Computed values

Mg5ZnO6 (No. 123), +3% equibiaxial strain in (001) | r2SCAN | energy relative to the unstrained cell: 15.27 meV/atom | mean in-plane stress, positive in tension: 8.376 GPa
TiSi3C4 (P-4m2) | WC (remark: doubtful: it includes the strain energy of another functional's geometry) | formation energy: -0.17 eV per atom
Cd2Zr3O8 (C2/m) | HSE06 | elastic Debye temperature: 351.3 K
Ag2Al2STe2Se (No. 5) | TASK (remark: doubtful) | hole mass (harmonic mean over directions): 0.473 m_e
TaZn2Sb (I-4m2) | PBEsol | phonon-limited resistivity at 300 K: 30.3 μΩ cm
CaGeAs2O8 (C2/m) | G0W0+BSE | refractive index at 589 nm with excitons: 1.795
SBr (No. 41) | rVV10 (remark: doubtful: it relaxed to a cell whose proportions differ from the given one's by over 8%) | theoretical smallest direct gap: 1.708 eV
SrCuIn2Sn (No. 107) | PBEsol | elastic constant C33: 94.04 GPa | elastic constant C44: 30.87 GPa | Drude plasma energy (mean over directions): 4.683 eV | Drude plasma energy (in the basal plane): 5.342 eV | Drude plasma energy (along c): 2.953 eV | resistivity times mean free path, ρλ (mean over directions): 20.95 10⁻¹⁶ Ω m²
TaZrCrRu (No. 99) | r2SCAN | density: 10.92 g/cm³ | mean distance to the nearest neighbour: 2.729 Å | lattice constant a: 3.164 Å | lattice constant c: 6.463 Å | mean distance from the Zr site to its 14 nearest neighbours: 2.971 Å
CaLaS2 (No. 166), cell parameters taken from CaYS2 | PBEsol | resistivity from phonons at 300 K (in the basal plane): 18.35 μΩ cm | resistivity from phonons at 300 K (along c): 21.31 μΩ cm | electron-phonon coupling constant λ: 0.298 | electrons' mean free path at 300 K: 9.126 nm
hexagonal MnCoGe (P63/mmc) | PBEsol+DMFT | theoretical band gap: 0.00 eV
In3Sn2GeSb3 (No. 146) | SevenNet-l3i5 (machine-learned potential) | shear modulus (Hill average): 10.90 GPa | Young's modulus (Hill average): 29.16 GPa | highest zone-centre vibration of the computed cell: 122.3 cm⁻¹ | energy of mixing from InSnSb and InGeSb in the P3m1 structure: 5.649 meV/atom | Poisson's ratio (Hill average): 0.337 | longitudinal speed of sound in a polycrystal: 2.647 km/s
SnP (Cm) | rVV10 | density of states within about 0.4 eV of the Fermi level: 0.120 states/eV per atom
MgNb2Ni3 (P4/mmm), on the lattice of MgNb2Ir3 | HISS | density of states within about 0.2 eV of the Fermi level: 0.793 states/eV per atom
SrLa2S2F4 (I4/mmm), -1% biaxial strain in the (001) plane | AM05 | volume: 17.5 Å³ per atom
CaIr2O6 (No. 162) | HSE06 (remark: doubtful) | volume: 12.9 Å³ per atom
BeZn3O4 (No. 115) | MACE-MPA-0+D3(BJ) (machine-learned potential) | shear modulus (Hill average): 52.20 GPa | Young's modulus (Hill average): 140.0 GPa | elastic constant C11: 232.2 GPa | elastic constant C12: 67.88 GPa | elastic constant C13: 130.1 GPa | elastic constant C33: 203.7 GPa
Mg3Zn2HgS6 (P3m1) | r2SCAN | electron effective mass: 0.25 electron masses
ordered Cd0.625Hg0.375S (No. 156) | r2SCAN+D3(BJ)-ATM+SOC | hole mass (harmonic mean over directions): 0.398 m_e
Al3BP3As (No. 25), (001)-plane biaxial strain: +1.5%, cell clamped out of plane | r2SCAN (remark: without LO-TO splitting) | highest zone-center phonon: 615 cm⁻¹
TiHf2Ga (No. 123), cell parameters taken from TiNb2Ga | PBEsol | theoretical band gap: 0.00 eV
Ca2ThS4 (No. 65), uniaxial [001] strain of -1.5% | LDA | energy relative to the unstrained cell: 1.746 meV/atom | uniaxial stress, positive in tension: -1.401 GPa
HfPd5 (Cmmm) | LDA (remark: doubtful: it includes the strain energy of another functional's geometry) | formation energy: -0.64 eV per atom
HgCdSeTe (No. 24) | revPBE0 | theoretical band gap: 1.21 eV